{"formula": "tetragonal CuHfPd", "sg": "P4/nmm", "xc": "r2SCAN", "5d-projected electron count per Hf site in the occupied bands": 3.1, "centroid of the occupied Hf 5d PDOS (EF = 0) [eV]": -2.84, "4d-projected electron count per Pd site in the occupied bands": 9.2, "centroid of the occupied Pd 4d PDOS (EF = 0) [eV]": -3.71, "3d-projected electron count per Cu site in the occupied bands": 9.7, "centroid of the occupied Cu 3d PDOS (EF = 0) [eV]": -3.50}
{"formula": "Ba4Pd2Cu", "sg": "Cm", "xc": "r2SCAN", "5p-projected electron count per Ba site in the occupied bands": 6.0, "centroid of the occupied Ba 5p PDOS (EF = 0) [eV]": -14.22, "4d-projected electron count per Pd site in the occupied bands": 9.7, "centroid of the occupied Pd 4d PDOS (EF = 0) [eV]": -2.72, "3d-projected electron count per Cu site in the occupied bands": 9.9, "centroid of the occupied Cu 3d PDOS (EF = 0) [eV]": -2.71}
{"formula": "triclinic C11H9FN2O3", "sg": "P-1", "xc": "r2SCAN+rVV10", "2p-projected electron count per C site in the occupied bands": 2.6, "occupied C 2p band center relative to the valence band maximum [eV]": -4.83, "1s-projected electron count per H site in the occupied bands": 0.6, "occupied H 1s band center relative to the valence band maximum [eV]": -5.36, "2p-projected electron count per O site in the occupied bands": 4.4, "occupied O 2p band center relative to the valence band maximum [eV]": -4.61}
{"formula": "Sc2AuAs", "sg": "Cmcm", "xc": "r2SCAN", "4p-projected electron count per As site in the occupied bands": 4.1, "centroid of the occupied As 4p PDOS (EF = 0) [eV]": -2.84}
{"formula": "rhombohedral Bi3PuS8Tl3", "sg": "R-3m", "xc": "r2SCAN+rVV10", "6d-projected electron count per Pu site in the occupied bands": 2.4, "5f-projected electron count per Pu site in the occupied bands": 5.0, "occupied Pu 5f band center relative to the valence band maximum [eV]": -1.42, "3p-projected electron count per S site in the occupied bands": 4.6, "occupied S 3p band center relative to the valence band maximum [eV]": -2.40}
{"formula": "orthorhombic GaRhRuSc", "sg": "Pmmm", "xc": "r2SCAN", "3d-projected electron count per Sc site in the occupied bands": 1.8, "centroid of the occupied Sc 3d PDOS (EF = 0) [eV]": -2.51, "4d-projected electron count per Ru site in the occupied bands": 7.5, "centroid of the occupied Ru 4d PDOS (EF = 0) [eV]": -1.86, "4d-projected electron count per Rh site in the occupied bands": 8.4, "centroid of the occupied Rh 4d PDOS (EF = 0) [eV]": -2.52}
{"formula": "triclinic Si2C2H3Cl5", "sg": "P-1", "xc": "r2SCAN+rVV10", "3p-projected electron count per Si site in the occupied bands": 1.9, "2p-projected electron count per C site in the occupied bands": 3.5, "occupied C 2p band center relative to the valence band maximum [eV]": -3.84, "1s-projected electron count per H site in the occupied bands": 0.7, "occupied H 1s band center relative to the valence band maximum [eV]": -4.85, "3p-projected electron count per Cl site in the occupied bands": 5.4}
{"formula": "Ca3In12Sn", "sg": "P4/mmm", "xc": "r2SCAN", "5p-projected electron count per Sn site in the occupied bands": 2.2, "centroid of the occupied Sn 5p PDOS (EF = 0) [eV]": -3.39}
{"formula": "monoclinic GaSi2Y2", "sg": "C2/m", "xc": "r2SCAN", "3p-projected electron count per Si site in the occupied bands": 2.9, "centroid of the occupied Si 3p PDOS (EF = 0) [eV]": -3.39}
{"formula": "YbPd2Si2", "sg": "I4/mmm", "xc": "r2SCAN", "5d-projected electron count per Yb site in the occupied bands": 1.9, "centroid of the occupied Yb 5d PDOS (EF = 0) [eV]": -3.85, "4f-projected electron count per Yb site in the occupied bands": 13.7, "centroid of the occupied Yb 4f PDOS (EF = 0) [eV]": -0.55, "4d-projected electron count per Pd site in the occupied bands": 9.2, "centroid of the occupied Pd 4d PDOS (EF = 0) [eV]": -3.96}
{"formula": "orthorhombic O5Pb3S", "sg": "Cmc2_1", "xc": "r2SCAN+rVV10", "2p-projected electron count per O site in the occupied bands": 4.9, "occupied O 2p band center relative to the valence band maximum [eV]": -3.21}
{"formula": "orthorhombic Ba2F2S3Sn", "sg": "Pnma", "xc": "r2SCAN", "3p-projected electron count per S site in the occupied bands": 4.9, "occupied S 3p band center relative to the valence band maximum [eV]": -1.29, "2p-projected electron count per F site in the occupied bands": 5.8, "occupied F 2p band center relative to the valence band maximum [eV]": -3.45}